Calculated properties

Task: estimate the rev-vdW-DF2 result for the surface reaction Al(CH3)2Cl* + CuCl* → Al(CH3)2Cl2* + Cu* on an Al/Cu-terminated η2-CuAl(001) slab in the b < c < a axis setting.
Answer: length of the breaking Cu-Cl bond in the transition state 3.57 Å, Al-Cl bond length in the transition state (forming bond) 3.01 Å, transition-state imaginary-mode wavenumber with immobile slab atoms, sign dropped 27 cm-1, transition-state net Bader charge of the adsorbate -1.96 e and change in forward activation energy on including zero-point energy 0.00 eV

Task: estimate the DFT (PBEsol) result for the band of the O-H stretch of weakly hydrogen-bonded OH bonded to three La (the lower in wavenumber of 2 such; one mode per cell) at the reacting site before the step O-H* + HfCl4 → O-HfCl3* + HCl on hydroxyl-terminated hexagonal La2O3(0001) with a surface OH density of 10.0 nm⁻² (cell covering 1.2 square nanometres) (remark: not checked against measurements; one of several forms of this termination).
Answer: out-of-plane IR intensity per cell 4.6 km/mol

Q: What does TASK give for nitrogen substituting for oxygen together with added hydrogen near the amorphous Al2O3/amorphous InGaZnO4 interface (within non-crystalline InGaZnO4, 0.2 Å from interface no. 1) (remark: one site in one model; a metastable level in HSE06; the glass itself may hold the carrier; the passivant doesn't stay bonded at the defect; the same calculation in HSE06 missed its lab check)?
A: The E_t − E_v (+1/0), a-InGaZnO4 is 0.14 eV.

Q: What does ωB97M-V/SMD//B3LYP-D4 with 12 explicit outer waters and a learned potential's vibrations give for the aqueous conversion of [Co(C6H12NO4)(H2O)2]⁺ (octahedral, quartet, ligand bound by 2 alcohol OH, 1 amine N and 1 carboxyl O, protonated at coordinated alcohol O ×2) to [Co(C6H12NO4)(H2O)3]⁺ (octahedral, quartet, ligand bound by 1 alcohol OH, 1 amine N and 1 carboxyl O, protonated at alcohol O and coordinated alcohol O) (balanced by liquid water; ligand, in any protonation state: bicinate) (remark: not checked against measurements; unsure by about 10 kJ/mol)?
A: The ΔG°(25 °C) is 13.0 kJ/mol.

Task: estimate the HSE06 hybrid DFT result for a complex of a niobium atom occupying a hafnium lattice site and a zirconium atom occupying a hafnium lattice site in monoclinic HfO2 (P21/c, monoclinic) (charge 0, spin 1/2, about C1 symmetry, nucleus: Hf with 7 O at 2.05 to 2.24 Å, 3.39 Å from the atom with the most spin) (remark: hardly checked against measurements for such a metal; the isotropic part lacks core polarization).
Answer: Hf-177 isotropic HFCC 6.03 MHz and dipolar ¹⁷⁷Hf hyperfine coupling constant T (A∥ = a_iso + 2T) 0.49 MHz

Q: What does HSE06 ΔSCF on r2SCAN+rVV10 geometries give for a C atom (bonded to H and 2 C, and to Cu of the surface) of intact adsorbed hexafluoroacetylacetone (enol) on bare Cu2O(111) surface (surface coverage 0.81 nm⁻²) (remark: not checked against measurements; another termination may be more stable; the surface is metastable, as it has a lower form; includes a rearrangement of the slab; at best metastable, as a reacted form is lower)?
A: The ΔE_B(C 1s) relative to C bound to H and 2 C in gaseous H(hfac) is -2.18 eV.

Task: estimate the LAK on r2SCAN geometries result for an O atom (bonded to 2 Ga and 1 Zn; 3.01 Å from the defect) at interstitial H (charge -1; as a hydroxyl; nearest metals Zn at 2.2 Å, Ga at 2.2 Å, In at 2.7 Å, Zn at 2.8 Å and Ga at 3.1 Å) in amorphous In-Ga-Zn oxide (In:Ga:Zn = 1:2:1) (remark: such values missed their lab check; a learned potential made the glass; metals trap two of the electrons, and in HSE06 such forms are almost never as stable as charge +1).
Answer: ¹⁷O quadrupolar coupling constant C_Q 3.01 MHz

Task: estimate the r2SCAN+rVV10 result for a shorted capacitor of wurtzite Al0.67Sc0.33N (0001) between Ta-ended TaN(111) electrodes (8 cation planes thick, ordered alloy with zigzag chains of the rarer cation, rock-salt TaN strained to fit the film, abrupt single-domain model, polarized from bottom to top, with one N vacancy in the outermost layer at the bottom interface, one per 55 Å², neutral cell, planes counted from the interface that the polarization points away from) (remark: not checked against measurements; the electrode is strained by up to 5.4%; an electrode reconstructed).
Answer: out-of-plane polar cation–anion displacement in cation layer 1 0.36 Å, out-of-plane polar cation–anion displacement in cation layer 2 0.47 Å, out-of-plane polar cation–anion displacement in cation layer 3 0.48 Å, out-of-plane polar cation–anion displacement in cation layer 4 0.48 Å, out-of-plane polar cation–anion displacement in cation layer 5 0.48 Å and out-of-plane polar cation–anion displacement in cation layer 6 0.48 Å

Q: What does r2SCAN meta-GGA give for an O vacancy near the interfaces of Al2O3 over SiO2 on Si(001) (1.4 Å into the amorphous SiO2 from interface 4, the lower (001) face of Si against SiO2, at a site bonded to 2 Si, Fermi level at the VBM of Si, against O2 molecules) (remark: one site in one model; not checked against measurements)?
A: The defect formation energy in charge state +1 is 6.75 eV, the defect formation energy in charge state 0 is 5.98 eV and the defect formation energy in charge state -1 is 7.13 eV.

Q: What does r2SCAN+rVV10 give for P21/c ZrO2 with 12.5% of the cations replaced by La and 6.25% by Mo (σ = 0, single SQS configuration, Zr26La4Mo2O64) (remark: the monoclinic phase is strongly distorted)?
A: The mean Bader charge on La atoms is 2.16 e, the mean Bader charge on Zr atoms is 2.68 e, the mean Bader charge on Mo atoms is 2.88 e and the mean Bader charge on O atoms is -1.31 e.

Q: What does RPBE give for migration of interstitial H along the Σ5 (210) symmetric tilt grain boundary about [001] in CsCl-structured RuAl (remark: not checked against measurements)?
A: The defect segregation energy with respect to bulk RuAl (negative = bound) is -0.40 eV.

Task: estimate the DFT (PBEsol) result for the band of the bend of OH bonded to Si (mixed with the Si-O stretch of OH bonded to Si; motion of the slab's own bonds; the higher in wavenumber of 2 such; 4 modes per cell) on (101) surface of α-cristobalite SiO2 with 4.9 Q³ silanols/nm² (cell covering 1.6 square nanometres) (remark: not checked against measurements; rough, from few k-points).
Answer: in-plane IR intensity per cell (x + y) 400 km/mol

Q: What does r2SCAN meta-GGA give for an In atom (bonded to 4 O at 2.00 to 2.10 Å) (the lower in coupling of 2 such) in amorphous indium gallium zinc oxide with an atomic ratio of In:Ga:Zn = 2:1:2 (defect-free quenched configuration #6) (remark: such values missed their lab check, which had only other elements; a learned potential made the glass)?
A: The ¹¹⁵In nuclear quadrupole coupling constant (C_Q) is -245 MHz and the asymmetry η_Q of the quadrupole coupling tensor is 0.84.

Q: What does optB88-vdW//rev-vdW-DF2 give for MoCl5 on Mo3Si(110) with Si termination and an H precoverage of 14.8 per nm² (1.35 nm² of surface per periodic cell) (remark: the same calculation in rev-vdW-DF2 missed its lab check on clean surfaces; the layer rearranges into a higher form than its reference, and a lower one may exist; it may split as it lands)?
A: The ΔΔE_ads vs. clean surface (positive = weaker binding) is 0.61 eV.

Task: estimate the RPBE + harmonic transition-state theory on rescaled rev-vdW-DF2 geometries and vibrations result for O migration toward the Si/Ti-terminated (0001) face of Ti5Si3 from just beneath it (surface coverage of 4.2 O atoms per nm², 2 per supercell, most weakly adsorbed atom going from its most favorable site no deeper than 2.15 Å to its most favorable surface site, the rest left on the surface) (remark: not checked against measurements; the saddle leads to a state with another adatom moved).
Answer: decadic logarithm of the 200 °C rate coefficient in s⁻¹ -11.2, decadic logarithm of the 300 °C rate coefficient in s⁻¹ -7.0 and decadic logarithm of the 400 °C rate coefficient in s⁻¹ -4.0

Q: What does ωB97X-D3(BJ) give for the vapor-phase ligand metathesis of MoI4 with SiH(CH3)3 giving MoHI3 and SiI(CH3)3?
A: The Mo–I interatomic distance for the bond that reacts in the first reactant is 2.53 Å, the Mayer bond index for the Mo-I bond that reacts in the first reactant is 1.28, the atomic charge of Mo in the first reactant from Hirshfeld population analysis is 0.34 e, the reacting Si-H bond distance in reactant 2 is 1.49 Å, the MBO(Si–H) for the reacting bond in the second reactant is 0.94 and the Hirshfeld charge of the silicon atom in the second reactant is 0.36 e.

Q: What does DD-r2SCAN give for a molybdenum atom occupying a gallium lattice site in zinc-blende GaP (total magnetic moment 2 μB for q = +1 and 1 μB for q = 0)?
A: The transition level ε(1+/0) measured from the VBM is 1.02 eV and the transition level ε(1+/0) measured down from the CBM is 1.34 eV.

Q: What does r2SCAN+rVV10 give for a shorted capacitor of wurtzite Al0.67Sc0.33N (0001) between Nb(111) electrodes (8 cation planes thick, ordered alloy with zigzag chains of the rarer cation, bcc Nb strained to fit the film, abrupt single-domain model, planes counted from the interface that the polarization points away from) (remark: not checked against measurements; the electrode is strained by up to 5.3%)?
A: The PDOS of cation plane 1 at the Fermi level is 0.034 per eV per cation, the PDOS of cation plane 2 at the Fermi level is 0.0044 per eV per cation, the PDOS of cation plane 3 at the Fermi level is 0.00057 per eV per cation, the PDOS of cation plane 4 at the Fermi level is 0.00012 per eV per cation, the PDOS of cation plane 5 at the Fermi level is 0.00030 per eV per cation and the PDOS of cation plane 6 at the Fermi level is 0.0015 per eV per cation.

Task: estimate the r2SCAN meta-GGA result for amorphous TiO2 with one added Ir atom (total charge +1, E_F halfway between the band edges, sample mean over cells with the metal at each cell's lowest-energy site) (remark: not checked against measurements; a learned potential made the glass).
Answer: solution energy relative to bulk Ir 1.34 eV and formation energy with μ_Ir set to the energy of an isolated Ir atom -5.77 eV

Task: estimate the r2SCAN meta-GGA result for polar orthorhombic (Pca21) HfO2 with Y on 6.25% of the cation sites and compensating vacancies on 1.56% of the O sites ((001) film at +2% biaxial strain, one quasi-random Hf30Y2O63 cell, uniform polarization reversal with oxygen crossing the cation planes, through Pbcm) (remark: the same calculation in r2SCAN+rVV10 missed its lab check; real films switch at far lower fields).
Answer: E_c (intrinsic, max. path slope, forward) 18.7 MV/cm and homogeneous-switching coercive field from the path's steepest slope, backward 18.3 MV/cm

Q: What does ωB97M-V//r2SCAN+rVV10 give for the reaction O-HfCl3* + H2O → O-HfCl2(OH)* + HCl (co-reactant's ligand exchange; following O-H* + HfCl4 → O-HfCl3* + HCl; the grafted Hf is bonded to one O and one OH of the surface) on amorphous InGaZnO4 with 6.9 OH groups per square nanometer (cell cross-section 1.16 nm² parallel to the surface) (remark: r2SCAN+rVV10 missed its lab check on barriers; a higher saddle may lie on the way; one patch of a glass that a learned potential made; other bonds change too; the reference surface relaxed to a lower form; the saddle may be that of another motion)?
A: The barrier height referenced to the adsorbed state is 1.30 eV, the apparent activation energy (TS relative to the separated reactants) is -0.07 eV and the ΔE‡_overall, largest rise from any state to a subsequent one, desorption step included is 1.54 eV.

Q: What does HSE06 ΔSCF give for a Hf atom (bonded to 6 O at 2.03 to 2.22 Å; 2.1 Å from the defect's centre; 6.4 Å into the orthorhombic Hf0.5Zr0.5O2 from the interface) at an O vacancy (charge 0; 5.9 Å into the orthorhombic Hf0.5Zr0.5O2 from the interface) in a stack of orthorhombic Hf0.5Zr0.5O2(100) on amorphous SiO2 (remark: atoms' shifts narrowly missed their lab check; one small model of the interface; the alloy is an ordered stand-in; the frozen core made Hf's shifts 21% too large in test molecules)?
A: The Hf 4f core-level binding-energy shift relative to the mean line inside the defect-free orthorhombic Hf0.5Zr0.5O2 is -0.62 eV.

Q: What does r2SCAN+rVV10 give for (001)-oriented polar orthorhombic HfO2 (space group Pca2_1) between short-circuited titanium-terminated TiN(111) electrodes (8 cation planes thick, rock-salt TiN strained to fit the film, abrupt single-domain model, polarization counted from cubic fluorite, with 1/2 F added for each outermost cation at its top interface, polarized away from the top interface, at the interface that the polarization points toward) (remark: not checked against measurements)?
A: The height of the first electrode layer above the film's outermost cations is 2.60 Å, the corrugation of the electrode plane nearest the film is 0.25 Å, the QTAIM charge per unit area on the closer half of the electrode is 4.03 e/nm², the mean Bader charge q_Bader of the film's outermost O is -1.34 e and the z(outermost O) − z(outermost cations) in the film (z pointing outward) is 1.38 Å.

Task: estimate the DFT (PBEsol) result for randomly placed Cl atoms on Mo sites in Mo (Im-3m, cubic) (N_defects/N_sites = 12.0/100) (remark: many defects may have changed form on relaxing).
Answer: N(E_F) 0.66 states/(eV atom)